First-principles data

C$_{2}$H$_{4}$* on Rh(111) | rev-vdW-DF2 (remark: this method missed its lab check) | surface binding energy of the adsorbate, E$_{b}$ (negative if bound) -1.26 eV | energy of formation from CH$_{4}$(g) and H$_{2}$(g) 1.10 eV
single gas-phase pair of neutral Ne and Cr atoms, energetically lowest electronic state obtained | scalar-relativistic r²SCAN | ε$_{HOMO}$(R = 1.5 Å) -3.53 eV | ε$_{HOMO}$(R = 1.6 Å) -2.53 eV | ε$_{HOMO}$(R = 1.8 Å) -2.92 eV | ε$_{HOMO}$(R = 2 Å) -3.23 eV | ε$_{HOMO}$(R = 2.2 Å) -3.45 eV | ε$_{HOMO}$(R = 2.4 Å) -3.59 eV
the gas-phase dissociation ZrCl3(O2CH)⁺ → ZrCl3⁺ + O2CH | ωB97M-V//ωB97X-D3(BJ) (remark: not checked against measurements) | dissociation energy (T = 0 K) 2.60 eV
Si3Ge (P-4m2) with As on 4.17% of the Si sites (1.5×10²¹ cm⁻³), ordered alloy, periodic array of neutral dopants, site beside 2 Si and 2 Ge, at the undoped r2SCAN lattice, site symmetry mm2, no spin-orbit coupling | HSE06 on r²SCAN geometries (remark: not checked against measurements) | theoretical band gap of the pristine host 0.905 eV
Ba$_{5}$Ga$_{5}$Sn (P-6m2, hexagonal), r²SCAN geometry | DFT (r2SCAN) | a-axis ρ₀λ figure of merit in the constant-mean-free-path approximation 35.9 ×10⁻¹⁶ Ω m² | (ρ₀λ)_c, constant mean free path 43.9 ×10⁻¹⁶ Ω m² | resistivity-mean free path product ρλ in the constant-λ approximation (from the orientationally averaged conductivity) 38.2 ×10⁻¹⁶ Ω m²
gallium mononitride (GaN), B incorporated on the N sublattice, 1E20 defects/cm3 of charge +4, B shifted off its lattice site (interstitial-like, adjacent vacancy), phonon scattering by carriers not included | r²SCAN + T-matrix and Boltzmann transport (remark: this method missed its lab check on dopants that give free carriers; the defect's scattering is probably a little low; rough, as a distortion around the defect is nearly unstable) | κ$_{lat}$ perpendicular to c at 300 K 52.3 W/(m K) | lattice thermal conductivity along the c axis at 300 K 51.7 W/(m K)
the reaction CH* + O* → OH* + C* on Mo(110) | RPBE//rev-vdW-DF2 (remark: not checked against measurements) | energy change of the surface reaction, each species adsorbed on its own 1.26 eV
vapor-phase conversion of HfF$_{4}$ and Al(CH$_{3}$)$_{3}$ into Hf(CH$_{3}$)F$_{3}$ and Al(CH$_{3}$)$_{2}$F by exchange of ligands | PW6B95-D3(BJ)//ωB97X-D3(BJ) (remark: not checked against measurements) | molar reaction enthalpy Δ$_{r}$H at T = 298 K 9.9 kJ/mol
gas-phase reaction CoCp2 + Si(OH)(NH2)3 → Co(OSi(NH2)3)Cp + CpH, second reactant: a molecular model of a silanol on nitride; surface modeled: silicon nitride | transition-state theory with Eckart tunneling on ωB97M-V//ωB97X-D3(BJ) (remark: not checked against measurements; another of the model's groups binds in the highest saddle, which may lie too low; needs a change of spin, so may be far slower) | log10 k at 100 °C (quartet path, high-pressure limit, k in cm³ molecule⁻¹ s⁻¹) -21.6 | log10 k at 200 °C (quartet path, high-pressure limit, k in cm³ molecule⁻¹ s⁻¹) -20.2 | log10 k at 300 °C (quartet path, high-pressure limit, k in cm³ molecule⁻¹ s⁻¹) -19.3 | log10 k at 400 °C (quartet path, high-pressure limit, k in cm³ molecule⁻¹ s⁻¹) -18.6
alpha-quartz silicon(IV) oxide, As incorporated on the Si sublattice, total magnetization (μB): 1 for q = 0, 0 for q = -1 | HSE06 + one-dimensional multiphonon theory (remark: one charge is never the lowest (negative U); such values missed their lab check badly, and real capture can be far faster) | direct non-radiative multiphonon capture cross-section for electrons at 300 K, defect initially in charge state 0 7.7e-18 cm² | direct non-radiative multiphonon capture cross-section for electrons at 150 K, defect initially in charge state 0 2e-18 cm² | direct non-radiative multiphonon capture cross-section for electrons at 450 K, defect initially in charge state 0 2.9e-17 cm² | C$_{n}$ (300 K, direct multiphonon capture, defect charge q = 0 before capture) 1.3e-10 cm³/s | E$_{a}$ of the electron capture cross section around 300 K, defect initially in charge state 0 0.07 eV
gaseous Al(tBu)2, name: bis(tert-butyl)aluminium | r²SCAN-D4//ωB97X-D3(BJ) (remark: not checked against measurements) | vertical ionization potential 6.53 eV | electron affinity at the fixed neutral geometry 0.62 eV | adiabatic electron affinity (AEA) 0.96 eV | vertical photodetachment energy of the anion 1.21 eV
Ru(0001) with a terrace Br density of 1.0 per nm², etch step *RuBr + *Br → RuBr2(g) (the Ru is an adatom, and takes Br from the terrace), 1.01 nm² surface cell | RPBE//r²SCAN+rVV10 (remark: not checked against measurements; the open-shell product is less sure) | energy of the desorbed gaseous product relative to its adsorbed state 3.78 eV
dissociation of Al(CH$_{3}$CH(CH$_{2}$)CH$_{3}$)I2* into Al(CH$_{3}$CH(CH$_{2}$)CH$_{3}$)I* and I* on Al-terminated Al$_{3}$Ti(110) | optB88-vdW//rev-vdW-DF2 (remark: the same calculation in rev-vdW-DF2 missed its lab check; an adsorbate has partly split) | activation energy from the adsorbed reactant 0.06 eV
the gas-phase dissociation CoOI2 → CoOI + I | B2GP-PLYP-D3(BJ)//ωB97X-D3(BJ) (remark: not checked against measurements; a ground state's spin is unsure) | bond dissociation energy at 0 K 0.68 eV
rutile TiO2 with 1 Ga for Ti and 1 Cl for O in 8 formula units, lowest arrangement found, stress-free, space group Cm, the ideal rutile cell's axes a ≤ b | DFT (LDA) (remark: the same calculation in PBEsol on the r2SCAN+rVV10 structure missed its lab check) | aa component of the electronic dielectric tensor 6.52 | b-axis optical permittivity 6.52 | ε$_{∞}$ along c 7.66
MgF2(110), ligand transfer F* + SiHCl(CH3)2 → Cl* + SiHF(CH3)2, which hands Cl to a top Mg atom (originally bonded to 5 F), 1.58 nm² cell | ωB97M-V//r²SCAN+rVV10 (remark: r2SCAN+rVV10 missed its lab check on barriers; the ligand ends on another atom) | largest cumulative energy rise from any state to a later one on the reaction and desorption pathway 0.93 eV
polar orthorhombic ZrO$_{2}$ (space group Pca2₁), biaxially strained (+1%) (001) film, monodomain state, direction 1 the long axis and direction 3 the polar axis, with P measured from fluorite | DFT (r2SCAN) (remark: not checked against measurements) | piezoelectric stress coefficient e$_{33}$ -1.83 C/m² | piezoelectric stress coefficient e$_{31}$ -2.60 C/m² | piezoelectric stress coefficient e$_{32}$ -2.04 C/m² | piezoelectric stress coefficient e$_{15}$ -0.45 C/m² | piezoelectric stress coefficient e$_{24}$ 0.66 C/m²
a regular Si-O bond near the interface of amorphous La2O3 on amorphous SiO2, 2.7 Å into the amorphous SiO2 from interface 1, total charge 0, reaction: Si-O + a free H atom → Si• + H-O | RPBE (remark: one path at one site in one model; an end point may not be fully relaxed; may include a change elsewhere in the stack; the path dips below its start; not checked against measurements) | reaction energy, ΔE -0.40 eV
I⁻ formation from gaseous GeI$_{2}$ by electron-induced ion-pair dissociation, leaving GeI⁺ | PBE0-D3(BJ)//ωB97X-D3(BJ) (remark: not checked against measurements) | thermochemical threshold at 0 K 7.02 eV
homonuclear pair of neutral germanium atoms in isolation, lowest-lying state found, unrestricted orbitals | scalar-relativistic PBE0 (remark: unlike r2SCAN's) | excess of α over β electrons at an interatomic distance of 0.5 Å 0.00
monoclinic hafnium(IV) oxide, Hf self-interstitial, total spin moment of 1 μB in the +1 charge state and 0 μB in the 0 charge state, with a metastable structure in the +1 charge state | DFT (r2SCAN) (remark: such energies were too low in their lab check) | vertical luminescence energy for conduction-band electron capture, initial defect charge +1 0.12 eV | vertical optical transition energy for electron ionization at q = 0 1.46 eV
zincblende Si$_{0.5}$Ge$_{0.5}$, Ge vacancy, ordered compound, not a random alloy, M$_{tot}$(q = -1) = 1 μB, M$_{tot}$(q = -2) = 2 μB | hybrid DFT (HSE06) (remark: the same atoms are lower as another defect; the spin is unsure) | E(-/2-) - E$_{VBM}$ 0.83 eV | E$_{CBM}$ - E(-/2-) 0.27 eV
rock salt Al0.67Sc0.33N with B on 2.08% of the cation sites, stress-free, one quasi-random Al31Sc16BN48 cell | DFT (PBEsol) (remark: not checked against measurements) | unit-cell dimension a 4.214 Å
NiAl (Pm-3m), randomly placed interstitial C atoms, 6.1 per 100 lattice sites, begun on the site that a DFT search chose | DFT (PBEsol) (remark: the interstitials may not be on their most stable site; many interstitials left their starting site; a cell changed shape, which a film might not allow; not fully relaxed) | D$_{calc}$ 5.88 g/cm^3 | ΔV/V$_{0}$ vs. the defect-free crystal with equal site count (uncertainty ≥ 0.5 percentage points) 5.2 %
gas-phase reaction Ga(OtBu) → Ga(OH) + Me2C=CH2 | r²SCAN-D4//PBE0-D3(BJ) (remark: not checked against measurements) | ΔH(298 K) of reaction 63.5 kJ/mol
dissociation of adsorbed SiN(CH$_{3}$)$_{2}$ into adsorbed N(CH$_{3}$)$_{2}$ and Si on Co/Si-terminated CoSi(100) | rev-vdW-DF2 (remark: this method missed its lab check; no saddle was found on the path) | maximum energy along the proposed reaction path, relative to the adsorbed reactant 0.32 eV
the gas-phase reaction In(NMe2)3 + H2S → In(NMe2)2(SH) + HNMe2 | ωB97M-V//PBE0-D3(BJ) (remark: not checked against measurements) | ΔH(298 K) of reaction -88.8 kJ/mol | Gibbs free energy of reaction at 298 K and 1 bar -99 kJ/mol | Gibbs free energy of reaction at 500 K and 1 bar -107 kJ/mol | Gibbs free energy of reaction at 700 K and 1 bar -114 kJ/mol
Si(110)–SiO$_{2}$ interface model 2, O atom (bonded to 2 Si at 1.61 to 1.62 Å with an angle of 120°; 3.3 Å from the defect's centre; 0.5 Å into the amorphous SiO2 from the interface) at a Si dangling bond (backed by three Si, a centre of the Pb family) (charge -1; 1.8 Å into the Si from the interface) in a stack | HSE06 ΔSCF (remark: atoms' shifts narrowly missed their lab check; one small model of the interface) | XPS binding-energy shift of O 1s from the same atom's defect-free value -0.61 eV
wurtzite AlN with Mg on 12.5% of the cation sites and Hf on 12.5% of the cation sites, with the dopants filling adjacent basal planes in turn, stress-free, Al36Mg6Hf6N48 cell | DFT (LDA) | basal-plane static dielectric constant at fixed strain 9.09 | low-frequency dielectric constant for E ∥ c, clamped cell 10.18
the gas-phase dissociative ionization e⁻ + CrCp2 → CrCp⁺ + Cp + 2 e⁻ | ωB97M-V//ωB97X-D3(BJ) (remark: not checked against measurements) | thermochemical threshold at 0 K 10.08 eV
single Rh atom on suspended 1H-MoS$_{2}$ monolayer with a nearest opposite-face pair of S vacancies at 2% biaxial tension, adatom at its binding site | r²SCAN+rVV10 (remark: this method missed its lab check) | out-of-plane distance from the centre plane of the sheet 1.80 Å
fourth transition state in the aqueous cleavage of the Si-N bond of Si(NH2)(OH)2-NH2 (a cluster model of silicon nitride) by water (helped by H3PO4), 3 further explicit waters, etchant at 1 mol/L, associative path; at this point: Si-N breaks | ωB97M-V/SMD//B3LYP-D4 | Wiberg bond index of the Si–N bond to the leaving group 0.11 | IAO atomic charge at the Si centre 1.91 e | intrinsic atomic orbital (IAO) charge of the departing nitrogen -0.85 e